Crystal	Theory	Smallest bond length between Ni of the adsorbate and Al of the surface [Å]	Smallest bond length between Cl of the adsorbate and Al of the surface [Å]	Largest Ni-Cl bond length inside the adsorbate [Å]
NiCl2 on the Al-terminated (10-11) surface of Ni2Al3	rev-vdW-DF2	2.36	2.31	2.36